{"formula": "BaRh2Zn", "sg": "R-3m", "case": "Ag substituting for Rh, 12.5% Ag", "xc": "HSE06", "N(E) within ~0.4 eV of EF [states/eV per atom]": 0.337}
{"formula": "δ-Pd2Al3", "case": "tungsten replacing aluminum (6-fold site), 1/18 substitution", "xc": "PBEsol", "N(E) within ~0.4 eV of EF [states/eV per atom]": 0.379}
{"formula": "trigonal Zr5TiN6", "sg": "P-3m1, trigonal", "case": "neutral titanium antisite on the zirconium site (site 1 of 3), cell size N_atoms = 36", "xc": "r2SCAN+D3(BJ)-ATM", "N(E) within ~0.4 eV of EF [states/eV per atom]": 0.349}
{"formula": "tetragonal LaAu6Si2", "sg": "P4/mmm, tetragonal", "case": "gallium replacing silicon, 1/8 substitution", "xc": "HSE06", "N(E) within ~0.4 eV of EF [states/eV per atom]": 0.289}
{"formula": "cubic CaLaAuZn", "sg": "F-43m, cubic", "case": "nickel replacing gold, 1/8 substitution", "xc": "r²SCAN", "N(E) within ~0.4 eV of EF [states/eV per atom]": 0.661}
{"formula": "monoclinic HfTiV8Si6", "sg": "C2, monoclinic", "case": "neutral hafnium antisite on the vanadium site, cell size N_atoms = 32", "xc": "r²SCAN", "N(E) within ~0.4 eV of EF [states/eV per atom]": 0.713}
{"formula": "HfTa4VC4", "sg": "P2/m", "xc": "r²SCAN", "N(E) within ~0.4 eV of EF [states/eV per atom]": 0.319}
{"formula": "trigonal ScU3Re8", "sg": "P3m1, trigonal", "xc": "LDA", "N(E) within ~0.4 eV of EF [states/eV per atom]": 1.718, "DOS spin polarization near EF [%]": 6.69, "maximum local spin moment [Bohr magnetons]": 0.653}
{"formula": "Cu3Au-type Pt3Sn", "xc": "vdW-DF3-opt2", "N(E) within ~0.4 eV of EF [states/eV per atom]": 0.347}
{"formula": "YNiZn4", "sg": "P-6m2", "case": "Li substituting for Zn (6-fold site), 1 in 24", "xc": "PBEsol", "N(E) within ~0.4 eV of EF [states/eV per atom]": 0.543}
{"formula": "tetragonal Pt9AuCu2", "sg": "P4/mmm, tetragonal", "case": "neutral platinum vacancy (site 4 of 4), cell size N_atoms = 48", "xc": "r²SCAN", "N(E) within ~0.4 eV of EF [states/eV per atom]": 0.853}
{"formula": "PtTe2", "sg": "P-3m1", "case": "Sn substituting for Te, 2.78% Sn", "xc": "SOGGA", "N(E) within ~0.4 eV of EF [states/eV per atom]": 0.356}
{"formula": "RuCo4Ni2", "sg": "I4mm", "xc": "PBEsol", "N(E) within ~0.4 eV of EF [states/eV per atom]": 1.307, "DOS spin polarization near EF [%]": -39.80, "maximum local spin moment [Bohr magnetons]": 1.712}
{"formula": "monoclinic Ba2SrIrO6", "sg": "C2/m, monoclinic", "xc": "LDA", "N(E) within ~0.4 eV of EF [states/eV per atom]": 0.543, "DOS spin polarization near EF [%]": 11.48, "maximum local spin moment [Bohr magnetons]": 0.913}
{"formula": "trigonal Sn2TiSe6", "sg": "P-31m, trigonal", "xc": "rev-vdW-DF2", "N(E) within ~0.4 eV of EF [states/eV per atom]": 0.576}
{"formula": "monoclinic Ag10In3SnSb2", "sg": "Pm, monoclinic", "case": "neutral indium antisite on the silver site (site 3 of 10), cell size N_atoms = 32", "xc": "SOGGA", "N(E) within ~0.4 eV of EF [states/eV per atom]": 0.333}